Computed values

When Sc3GeS2 (P-3m1) is calculated with PET-OMat-S (machine-learned potential), the single-crystal elastic constant C44 is 68.95 GPa and the polycrystalline Poisson's ratio ν (Hill average) is 0.281. We ran GAM on tetragonal strontium cobalt ruthenium germanide (SrCoRuGe$_{2}$) (I$\bar{4}$m2, #119) and found that its DOS within ~0.4 eV of E$_{F}$ is 0.562 states/eV per atom. We ran vdW-DF3-opt1 on trigonal Sr$_{6}$NiPt intermetallic (P312, #149) and found that its calculated band gap is 0.0 eV. When tetragonal barium oxide (BaO) (P4$_{2}$/mnm, #136) is calculated with r2SCAN, the average volume per atom is 27 Å^3/atom. When a sheet of CeH2O6P2 (P-3m1) (2 layers thick) is calculated with LDA, the EA is 5.5 eV. When neutral antisite silver on the bismuth sublattice in trigonal Ag$_{2}$BiPSr$_{2}$ (P3m1, #156) (24-atom host supercell, chemical potentials taken from the elemental phases) is calculated with SevenNet-l3i5 (machine-learned potential), the formation energy is 0.9 eV. We ran vdW-DF2 on WMoS3Te (Pm) and found that its calculated widest gap in the density of states around E$_{F}$ is 0.582 eV and its calculated E$_{gap}$ (HOMO-LUMO) is 0.582 eV. We ran SevenNet-0 (machine-learned potential) on the (001) facet of orthorhombic MoNi$_{2}$ intermetallic (Cmcm, #63) (4.2 Å thick layer) and found that its surface energy σ is 1.8 J m⁻². We ran HSE06+D3(BJ) on monoclinic indium gallium selenide (InGaSe$_{3}$) (P2$_{1}$/m, #11) and found that its CBM effective mass is 0.14 m0. When Fe3Pt2Ni (P4/mmm) is calculated with PET-OMat-S (machine-learned potential), the bulk modulus is 103 GPa. We ran PBEsol on hexagonal zirconium indium nitride (Zr$_{4}$InN$_{3}$) (P6$_{3}$/mmc, #194) and found that its DOS within ~0.4 eV of E$_{F}$ is 0.281 states/eV per atom. When hexagonal nickel germanide (Ni$_{5}$Ge$_{3}$) (P6$_{3}$/mcm, #193) is calculated with r2SCAN, the DOS within ~0.4 eV of E$_{F}$ is 0.393 states/eV per atom. We ran HSEsol on the (11-20) surface of KCrOsO6 (P312) (10.2 Å film) (remark: not the ground state; doubtful: this k-mesh is coarse for a metal) and found that its ionization potential (IP) is 6.4 eV. We ran HSE06 on monoclinic ordered Ga$_{0.5}$Al$_{0.5}$P$_{0.5}$Sb$_{0.5}$ (010) (Cm, #8) (8.2 Å thick layer) and found that its average distance from each atom to its closest neighbor is 2.416 Å, its extent of the slab's atomic coordinates along the surface normal is 7.163 Å and its shortest interatomic contact is 2.307 Å. When orthorhombic TaMo$_{5}$Pt$_{10}$ intermetallic (Immm, #71) is calculated with PBEsol, the longitudinal sound velocity v$_{l}$ (polycrystalline) is 5.004 km s⁻¹, the transverse elastic wave velocity in the polycrystal is 2.597 km s⁻¹ and the Debye temperature from elastic constants is 350.1 K. When the (010) facet of monoclinic cesium ruthenium oxide (Cs$_{4}$RuO$_{4}$) (C2/m, #12) (13.2 Å thick layer) is calculated with PBEsol, the EA is 2.7 eV.